DFT results

- MoSiAs in P4/nmm: PBE elastic constant C33 268.6 GPa, elastic constant C44 87.28 GPa, Poisson's ratio (Hill average) 0.278, longitudinal speed of sound in a polycrystal 6.199 km/s, transverse speed of sound in a polycrystal 3.438 km/s, elastic Debye temperature 456.6 K
- SnP in P-3m1: PBE+D3 (remark: doubtful: it includes the strain energy of another functional's geometry) energy relative to the I4mm structure 21.50 meV/atom
- AlF6LiZn in #149: PBEsol volume 10.1 Å³/atom
- BaSn5 in #191: PBE formation energy -0.31 eV/atom
- HfN3VZr in #164, ordered P-3m1 structure with 0% unlike-atom pairs: PBEsol (remark: doubtful: it includes the strain energy of another functional's geometry) energy relative to the P3m1 order 3.966 meV/atom
- BC8 Sn: revPBE+D3(BJ) density of states within about 0.2 eV of the Fermi level 0.257 states/eV per atom
- Sr3HfTi2O9 in P4/mmm: PBE lowest optical phonon at the zone centre (negative if imaginary) -216.2 cm⁻¹
- NiPtCuAl in F-43m: WC (remark: doubtful: it includes the strain energy of another functional's geometry) formation energy -0.44 eV/atom